{"compound": "ScMoC2", "system": "(11-20) film, about 8 Å thick (on the ordered crystal's own axes)", "method": "HISS", "work function [eV]": 3.70}
{"compound": "InSc2MgN", "space_group": "P4/mmm, No. 123", "system": "C on the N site (CN), site fraction 1/8", "method": "PBEsol", "electronic DOS in a window of about ±0.4 eV centered on the Fermi energy [states/eV per atom]": 0.338}